Compound & Space group & Case & Theory & Distance from Mg to its nearest atom (at the core) [Å] & Löwdin charge of Mg (at the core) [e] & Distance of its best site from the core's centre [Å] & Excess Voronoi volume of its best site in the clean core [%] \\
\hline
W & Im$\bar{3}$m & W-site Mg at an edge dislocation with b ∥ ⟨100⟩, Burgers vector ⟨100⟩, line along ⟨011⟩, glide plane (011), one defect per 8.9 Å of line & PBEsol & 2.64 & 1.14 & 1.4 & 24.5 \\